First-principles data

When the reaction SiMe(NMe2)3 → SiC7H21N3(H)* (in which the surface's O-H bond parts, with what it took from the surface in brackets; SiMe(NMe2)3 = tris(dimethylamino)(methyl)silane) on amorphous SiO2 surface bearing 4.1 OH groups per nm² (1.45 nm² cell) is calculated with optB88-vdW//r2SCAN+rVV10 (remark: r2SCAN+rVV10 missed its lab check on barriers; one patch of a glass that a learned potential made; the reference surface relaxed to a lower form; the slab has a lower form), the transition-state energy referenced to the reactants at infinite separation is -1.25 eV. We ran optB88-vdW//rev-vdW-DF2 on the reaction Ru(EtCp)2* → Ru(EtCp)* + (EtCp)* on Ru/Si-terminated CsCl-type RuSi(110) (remark: the same calculation in rev-vdW-DF2 missed its lab check; the saddle is mainly another motion than the bond's breaking) and found that its barrier height from the adsorbed reactant to the transition state is 2.06 eV and its ETS relative to the gas-phase reactant is 1.04 eV. When hydrogen interstitial defect in amorphous In-Ga-Zn oxide of metal composition In:Ga:Zn = 2:1:1 (171-atom sample no. 6) is calculated with HSE06 (remark: a learned potential made the glass; not checked against measurements; the RPA puts such levels lower in energy), the (+1/-1) transition level below the conduction band minimum (most stable site for each charge state, hydride only for charge -1) is -1.13 eV and the Ec − E(+1/-1), lowest-energy site for each charge state is -1.00 eV. When YNiGa (Pnma) (r2SCAN structure, axes b < a < c) is calculated with r²SCAN, the G/A (ballistic) across (111) is 0.505 ×10¹⁵ S/m². We ran HSE06 (partly with r2SCAN force constants) + T-matrix and Boltzmann transport on Sn at the Al position in sapphire (aluminium oxide) (charge -1, no free-carrier scattering, averaged over directions) (remark: the same calculation in r2SCAN missed its lab check on dopants that give free carriers; the defect's scattering is probably a little low; may not be converged in the phonon mesh) and found that its threshold defect concentration (10% decrease in lattice thermal conductivity κ_lat, 300 K) is 1.6e+19 per cm³ and its threshold defect concentration (50% decrease in lattice thermal conductivity κ_lat, 300 K) is 2.8e+20 per cm³. We ran r2SCAN+rVV10 on the reaction P-O + H2 → P-H + H-O of one molecule with one P-O bond in amorphous phosphosilicate with a 1:8 phosphorus-to-silicon atom ratio (represented by Si32P4O74) (at one 1.55 Å bond picked as typical, with the attacked P bonded to 4 O, and the leaving O to 1 P and 1 Si at an angle of 145° to the bond, at the transition state) (remark: the glass is a bond-switching model; the highest of 2 saddles; the H passes by way of another atom; a higher saddle may lie on the way) and found that its partial-Hessian imaginary frequency (remaining host atoms fixed) is 1497 1/cm, its distance between the attacked P and the leaving O is 1.55 angstrom, its P–H distance (attacked atom to the molecule's attacking atom) is 1.85 angstrom, its r(attacking H···transferred H) is 1.09 angstrom and its O(leaving)–H(transferred) distance is 2.61 angstrom. When the gas-phase dissociation C2F5COF⁺ → C2F5 + FCO⁺ (parent molecule: pentafluoropropionyl fluoride) is calculated with ωB97M-V//ωB97X-D3(BJ) (remark: not checked against measurements), the ΔE_diss(0 K) is 1.03 eV. We ran RPBE//r2SCAN+rVV10 on the etch step Cl2(g) → Cl (on 1 O) + Cl (on 1 Sn) (Cl2 breaking its Cl-Cl bond) on bare rutile SnO2(110) (1.29 nm² cell) (remark: not checked against measurements; sensitive to the slab's thickness) and found that its reaction barrier measured from the adsorbed initial state is 0.29 eV, its ΔE‡ measured from the separated reactants is 0.25 eV and its reverse activation barrier is 0.57 eV. When wurtzite Al0.67Sc0.33N with La on 16.7% of the cation sites ((0001) film at -3% biaxial strain, one quasi-random Al24Sc16La8N48 cell) is calculated with r2SCAN+rVV10 (remark: this method missed its lab check), the k_t² is 7.6 %. When HI adsorbed at the Si-terminated (011) face of MnP-structured RhSi, with axes b < a < c is calculated with detailed balance with unit sticking on r2SCAN+rVV10//rev-vdW-DF2 (remark: the same calculation in rev-vdW-DF2 missed its lab check on binding energies; some starts fell apart, so it may be short-lived), the log10 of the thermal desorption rate constant k_des in s⁻¹ at 200 °C is 9.8, the log10 of the thermal desorption rate constant k_des in s⁻¹ at 300 °C is 10.6 and the log10 of the thermal desorption rate constant k_des in s⁻¹ at 400 °C is 11.1. We ran harmonic transition-state theory on RPBE//rev-vdW-DF2 on the surface dissociation step AlClF2* + * → AlClF* + F* on Al/Co-terminated CoAl(110) and found that its log10 of the rate constant of the forward reaction in s⁻¹ at 200 °C is 5.6, its log10 of the rate constant of the forward reaction in s⁻¹ at 300 °C is 6.9, its log10 of the rate constant of the forward reaction in s⁻¹ at 400 °C is 7.8, its base-10 logarithm of the per-site reverse rate constant in s⁻¹ at 300 °C and unit coverages is 11.5 and its log10 of the probability of reaction per surface impingement from the gas at 300 °C is -0.6. When the gas-phase dissociation GeMe(NMe2) → Ge(NMe2) + CH3 is calculated with r2SCAN-D4//ωB97X-D3(BJ) (remark: not checked against measurements), the 0 K bond dissociation energy is 2.50 eV. When Be/O co-substituted wurtzite GaN (8.33% of cation sites Be, 8.33% of anion sites O) (stress-free, one quasi-random Ga44Be4N44O4 cell) is calculated with r2SCAN+rVV10 (remark: this method missed its lab check), the ε∞,⊥ is 5.17 and the ion-clamped dielectric constant parallel to c is 5.32. We ran ωB97X-D3(BJ) on gaseous ZrF4(PMe3)⁻ (doublet, anion of: tetrafluoro(trimethylphosphine)zirconium) (remark: the ion is at best metastable) and found that its maximum bond angle θ(F-Zr-P) is 166 °. We ran optB88-vdW//rev-vdW-DF2 on the reaction NiCp2* → Ni(Cp)* + (Cp)* on Ni/Si-terminated NiSi(111) precovered with 1.9 (Cp) per nm² (1.54 nm² cell) (remark: the same calculation in rev-vdW-DF2 missed its lab check on clean surfaces' barriers; DFT didn't follow the whole path; the clean surface's value is doubtful) and found that its transition-state energy relative to that on the clean surface, both referenced to the gas phase is 0.23 eV. We ran RPBE on Ti at the Σ3 (111)[1-10] symmetric tilt grain boundary (coherent twin) in fcc Cu (1.51 solute atoms per nm²) (remark: the same calculation in r2SCAN missed its lab check; the solute's site lies off the boundary plane) and found that its lowest segregation energy E_seg,min with respect to the most stable solute site in bulk Cu (negative if bound) is 0.01 eV. We ran RPBE//r2SCAN+rVV10 on the reaction 1/2 O2(g) → O(surface) on Si0.5Ge0.5(100)-(2×1):Cl surface (one Cl on each dimer atom) with 6.5 O per nm² then adsorbed (1.23 nm² cell) (remark: r2SCAN+rVV10 missed its lab check on metals; a rebuilt layer, which a real surface needn't reach; one random arrangement of the alloy) and found that its mean energy change of the reaction on going from zero to this coverage is -3.22 eV and its average reaction energy from 3.3 per nm² to this coverage is -3.33 eV. When the reaction H2O(g) → OH* + H* (dissociative adsorption; OH goes to the In atom and H to the P atom) at the two atoms of one dimer (bare In and bare P) on clean InP(001)-2×4 with mixed dimers (2.77 nm² cell) is calculated with transition-state theory on rev-vdW-DF2//r2SCAN+rVV10 (remark: r2SCAN+rVV10 missed its lab check on barriers), the log10 of the gas-surface reaction rate in s⁻¹ per free site at a reactant gas pressure of 1 Torr and 400 °C is 0.4, the log10 of the gas-surface reaction rate in s⁻¹ per free site at a reactant gas pressure of 1 Torr and 550 °C is 0.8, the log10 of the gas-surface reaction rate in s⁻¹ per free site at a reactant gas pressure of 1 Torr and 700 °C is 1.2, the log10 of the rate constant in s⁻¹ from the adsorbed state at 400 °C is 6.8, the log10 of the rate constant in s⁻¹ from the adsorbed state at 550 °C is 7.8 and the log10 of the rate constant in s⁻¹ from the adsorbed state at 700 °C is 8.5. We ran r2SCAN on HSE06 geometries on the complex formed by F at the O position and interstitial F in cubic indium sesquioxide (charge +1, spin 1/2, about C1 symmetry, nucleus: F with 3 In at 2.12 to 2.28 Å and 1 F at 2.41 Å, part of the defect, 4.31 Å from the atom with the most spin) and found that its ∫(ρ↑ − ρ↓) dV over the atom's Voronoi cell is 0.000 electrons. When the reaction O-H* + Ru(EtCp)(dmpd) → O-Ru(EtCp)* + Hdmpd (Ru(EtCp)(dmpd) = (2,4-dimethylpentadienyl)(ethylcyclopentadienyl)ruthenium) on amorphous Ta2O5 with 4.7 OH per nm² (1.27 nm² cell) is calculated with rev-vdW-DF2//r2SCAN+rVV10 (remark: r2SCAN+rVV10 missed its lab check on barriers; a lower path may exist; one patch of a glass that a learned potential made; the saddle may be that of another motion; the slab has a lower form), the energy barrier with respect to the adsorbed state is 0.71 eV and the transition-state energy referenced to the reactants at infinite separation is -0.51 eV. When interstitial Si in cubic diamond (carbon) (neutral, 2 unpaired electrons) is calculated with PBEsol (partly with r2SCAN force constants) + T-matrix and Boltzmann transport (remark: the same calculation in r2SCAN missed its lab check; leaves out scattering by the defect's spin or reorientation; from a small supercell, whose images affect the defect strongly), the lattice contribution to the thermal conductivity at room temperature with 1 × 10¹⁷ defects per cm³ is 2290 W m-1 K-1, the phonon thermal conductivity at room temperature and a defect density of 1 × 10¹⁸ cm⁻³ is 2120 W m-1 K-1, the kL (300 K, defect conc. 1e19 cm⁻³) is 1420 W m-1 K-1 and the κL at room temperature with 1 × 10²⁰ defects/cm³ is 577 W m-1 K-1. When V_O in amorphous In-Ga-O (In:Ga = 2:1 at. ratio) (mean over sites) is calculated with DD-PBE0 (remark: a learned potential made the glass; not checked against measurements; leaves out sites that trap nothing, so probably too deep for the whole film; some of its traps are shallow in r2SCAN, and may ionise in a larger cell), the trap depth Ec − Et (2+/0) is -0.12 eV, the (+2/0) charge transition level below the conduction band minimum, after any downhill hop in each charge state is -0.27 eV and the trap depth of ε(+2/0) below the CBM, no hop between the two charge states is 0.07 eV. We ran r2SCAN+rVV10 on perovskite SrTiO3 with 1 Ca for Ti and 1 O vacancy in 4 formula units (lowest arrangement found, stress-free, space group Cm) (remark: not checked against measurements; the perovskite cell is partly reconstructed) and found that its max. O displacement from ideal site is 1.73 angstrom. We ran r²SCAN on Pd/Si-terminated Fe2P-type Pd2Si(0001) under a thin melt-quenched SiO2 layer (layer of 39 atoms per nm², mean of 2 samples, cut with its top layer 1.75 Å above the next (Pd/Si) layer, termination variant 1, 145 Å² surface cell) (remark: a learned potential made the layer) and found that its mean interatomic distance of bonded Pd–O pairs linking added atoms and substrate is 2.37 angstrom, its mean interatomic distance of bonded Pd–Si pairs linking added atoms and substrate is 2.47 angstrom and its mean interatomic distance of bonded Si–O pairs linking added atoms and substrate is 1.69 angstrom.